| formula | symmetry | system | theory | remark | result |
|---|---|---|---|---|---|
| Ba<sub>2</sub>Ag<sub>4</sub>Sn<sub>3</sub>Bi intermetallic | #115 | Ag<sub>Sn</sub>[0] (5-fold site), 30-atom cell, from the pure elements | PBEsol | - | defect formation energy 1.1 eV |
| MoSi2-type Au<sub>2</sub>Al(1 0 1) surface | - | 15.6 Å film | HSE06 | doubtful: it includes the strain energy of another functional's geometry | surface energy 1.2 J/m2 |
| cesium copper selenide CsCu<sub>4</sub>Se<sub>3</sub> | #123 | V<sub>Se</sub>[0] (8-fold site), 32-atom cell | r²SCAN | - | mean outward shift of the defect site's first shell of neighbours -0.454 Å; largest shift of a host atom 0.961 Å |
| CdSbO<sub>3</sub> | #146 | F<sub>i</sub>[0], 30-atom cell, from the pure elements | PBEsol | - | defect formation energy -2.1 eV |
| palladium telluride Pd<sub>8</sub>Te | #139 | (1 0 0) surface plane, 8.3 Å film | r²SCAN | - | surface energy 1.6 J/m2 |
| ordered Zr<sub>0.75</sub>Ti<sub>0.25</sub>N | #2 | V<sub>Zr</sub>[0] (site 2 of 2), 32-atom cell, from the pure elements | PBEsol | doubtful: it relaxed to a cell whose proportions differ from the given one's by over 8% | defect formation energy 3.1 eV |
| Sr<sub>3</sub>Ir<sub>2</sub>Ga<sub>4</sub> intermetallic | #12 | - | HSE06 | - | computed band gap 0.0 eV |
| ordered Ta<sub>3</sub>W<sub>0.5</sub>Mo<sub>0.5</sub>(1 0 0) surface | #139 | 9.1 Å film | EAM (force field) | - | surface energy 2.1 J/m2 |
| Rh<sub>4</sub>Co intermetallic | #12 | - | r²SCAN | - | shortest distance between two atoms 2.605 Å |
| WCoRh<sub>7</sub> intermetallic | #42 | - | r²SCAN | - | volume 14 Å³/atom |
| Ti<sub>5</sub>Pd intermetallic | #65 | W<sub>Ti</sub> (site 2 of 3), 1 in 20 | r²SCAN | - | substitution energy 0.3 eV |
| In<sub>2</sub>GaAs<sub>2</sub>Sb | #1 | - | r²SCAN | - | lattice constant a 4.316 Å; lattice constant b 8.652 Å; lattice constant c 9.698 Å |